Simulation summary

* Ta4SrO11 (space group P6322), bismuth substituting for tantalum (site 1 of 2), 1 out of 8: TPSSh calculated maximum gap around the Fermi energy 3.175 eV, calculated electronic gap between occupied and empty levels 3.175 eV
* SnAu2BaS4 (space group C2221): optB88-vdW calculated maximum gap around the Fermi energy 0.706 eV, calculated electronic gap between occupied and empty levels 0.706 eV
* Al3Ga4P7 (space group R3), germanium substituting for phosphorus (site 3 of 3), 1 out of 21: PBEsol calculated maximum gap around the Fermi energy 1.291 eV, calculated electronic gap between occupied and empty levels 0.000 eV
* ordered MoS0.25Se1.5Te0.25 (space group P3m1), neutral native selenium interstitial, 48-atom supercell: HSE06+D3(BJ) (remark: doubtful: the cells may differ in a second way, such as a distortion that only some of them made, so their differences needn't come from the stated change) calculated maximum gap around the Fermi energy 0.359 eV, calculated electronic gap between occupied and empty levels 0.359 eV
* KRbSe5 (space group Cm), neutral selenium vacancy (5-fold site), 28-atom supercell: DD-RSH-CAM calculated maximum gap around the Fermi energy 1.901 eV, calculated electronic gap between occupied and empty levels 1.901 eV
* ordered CsCl0.25I0.75 (space group Cmmm), rubidium substituting for cesium (next to 1 Cl and 5 I), 1 out of 16: HSE06 calculated maximum gap around the Fermi energy 4.798 eV, calculated electronic gap between occupied and empty levels 4.798 eV
* antimony(III) sulfide, neutral antimony vacancy (3-fold site) in a sheet, 30-atom supercell: r2SCAN calculated maximum gap around the Fermi energy 0.955 eV, calculated electronic gap between occupied and empty levels 0.514 eV
* ordered Sc0.25Ga0.5Al0.25N (space group Amm2), neutral gallium antisite on the aluminum site, 32-atom supercell: HSE12 calculated maximum gap around the Fermi energy 4.053 eV, calculated electronic gap between occupied and empty levels 4.053 eV
* K2NaLiTe2 (space group P-4m2): evGW0@PBEsol calculated maximum gap around the Fermi energy 3.393 eV, calculated electronic gap between occupied and empty levels 3.393 eV
* HfZrS4, neutral Hf vacancy in a sheet, 24-atom cell: r2SCAN calculated maximum gap around the Fermi energy 1.476 eV, calculated electronic gap between occupied and empty levels 1.476 eV
* Hg3Cd4S6Se (space group P1), phosphorus substituting for sulfur (site 6 of 6), 1 out of 12: HSE06 calculated maximum gap around the Fermi energy 0.983 eV, calculated electronic gap between occupied and empty levels 0.000 eV
* MnK6Te4 (space group P63mc): HSE06+SOC calculated maximum gap around the Fermi energy 2.256 eV, calculated electronic gap between occupied and empty levels 2.256 eV, largest local spin magnetic moment μ_spin 4.472 Bohr magnetons, max. abs. orbital moment on a single atom 0.016 Bohr magnetons